compound & case & theory & 7th shortest Cu···O contact distance among O atoms adjacent to Cu or to its initial position [angstrom] & Cu–O stretching force constant for the 7th nearest O among the neighbors of Cu and of its initial site [eV/Å²] \\
\hline
monoclinic hafnium oxide & Cu_Hf, charge state -2, 1 unpaired electron, off-center Cu & HSE06 & 2.90 & -0.9 \\